PET-OMat-S (machine-learned potential) gives a neutral thallium-site vacancy (V(Tl)) in sodium silver thallium fluoride (Na₂AgTlF₆) (R3, rhombohedral) (40-atom cell, from the pure elements) a formation energy of 3.84 eV.

MS-B86bl predicts that a neutral Sn vacancy (next to 3 Si and 1 Sn) in Sn3GeSi12 (Cm) (32-atom cell, from the pure elements) (remark: doubtful: it includes the strain energy of another functional's geometry) has a formation energy of 0.45 eV.

DFT-r2SCAN gives a neutral germanium-on-tellurium antisite defect (Ge(Te)) (site 2 of 2) in Sc₈Ge₃BiTe₄ (R-3m, rhombohedral) (32-atom cell, from the pure elements) a formation energy of 1.96 eV.

r2SCAN+SOC gives a neutral Ag vacancy in La5Ag2Sb (I4/mcm) (32-atom cell, from the pure elements) (remark: doubtful: it includes the strain energy of another functional's geometry) a formation energy of 1.05 eV.